We ran DFT (r2SCAN) on Hf_Zr in a-Ru₅₀Zr₅₀ (averaged over the different sites) (remark: a learned potential made the glass) and found that its atoms-in-molecules (AIM) charge on Hf is 1.44 e, its VB(Hf) is 14.6 Å3, its m_Hf is 0 Bohr magnetons and its d_min(Hf–X), X = any neighbouring atom is 2.55 Å.
We ran r2SCAN on r2SCAN+rVV10 geometries on a surface Hf atom (bonded to 4 O and 2 F, and to C of the adsorbate; 1.0 Å below the adsorbate-free surface's top heavy atom) beside intact adsorbed C2H4 on fluorinated monoclinic HfO₂(001) surface with 7.6 bridging F atoms per nm² (adsorption density 0.95 nm⁻²) (remark: one of several forms of this termination; the surface is metastable, as it has a lower form) and found that its Bader effective charge of hafnium in the ground state is 2.63 e and its final-state partial charge on Hf from Bader analysis, including the charge of the core hole is 2.77 e.
We ran r2SCAN on r2SCAN+rVV10 geometries on a Hf atom (bonded to 3 N and 2 C, and to 2 O of the surface) of intact adsorbed HfCp(NMe2)3 on hydroxylated (1̄11) surface of monoclinic ZrO₂ with 4.5 bridging OH groups per nm² (adsorption density 0.75 nm⁻²) (remark: partly dissociated, with a bond stretched by over 18%; at best metastable, as a reacted form is lower; a bond of the surface opens) and found that its Bader effective charge of hafnium in the ground state is 2.46 e, its final-state partial charge on Hf from Bader analysis, including the charge of the core hole is 2.42 e and its gain in QTAIM electron population of the adsorbate due to the core hole (exaggerates the charge transfer) is 0.27.
When a Hf atom (bonded to 11 C and O, and to F of the surface) of intact adsorbed Hf(MeCp)2Me(OMe) on a-SiO₂ (4.1 F/nm²) (adsorption density 0.69 nm⁻²) is calculated with r2SCAN on r2SCAN+rVV10 geometries (remark: one small patch, and a learned potential made the glass; the surface is metastable, as it has a lower form; partly dissociated, with a bond stretched by over 18%), the Bader effective charge of hafnium in the ground state is 2.20 e, the final-state partial charge on Hf from Bader analysis, including the charge of the core hole is 2.09 e and the gain in QTAIM electron population of the adsorbate due to the core hole (exaggerates the charge transfer) is 0.10.
When Ta on Hf's site next to a vacancy of O in HfZrO4 (Pc) (polar orthorhombic phase, Hf and Zr in alternate (001) planes, charge +3, on the O site with 2 Hf at 2.13 to 2.25 Å and 2 Zr at 2.13 to 2.26 Å) is calculated with DFT (r2SCAN), the atoms-in-molecules (AIM) charge of one hafnium atom 3.1 Å from the defect's center is 2.65 e, the atoms-in-molecules (AIM) charge of one zirconium atom 3.1 Å from the defect's center is 2.63 e, the atoms-in-molecules (AIM) charge of one oxygen atom 3.4 Å from the defect's center is -1.32 e, the atoms-in-molecules (AIM) charge of one oxygen atom 3.5 Å from the defect's center is -1.37 e, the atoms-in-molecules (AIM) charge of one oxygen atom 4.1 Å from the defect's center is -1.31 e and the atoms-in-molecules (AIM) charge of one oxygen atom 4.2 Å from the defect's center is -1.31 e.
We ran DFT (r2SCAN) on amorphous Cu₅₀Ta₅₀ with one added Hf atom (optimized from starting points in the largest free-volume pockets, avg. over sites) (remark: a learned potential made the glass) and found that its Bader partial charge of hafnium at the transition state of the lowest-activation-energy hop is 1.18 e, its Hf Bader volume in the transition state for the lowest-barrier migration hop is 14.6 Å3, its local moment on the Hf atom at the top of the lowest migration barrier is 0 Bohr magnetons and its distance between Hf and the closest neighboring atom at the saddle point of the lowest-barrier jump is 2.49 Å.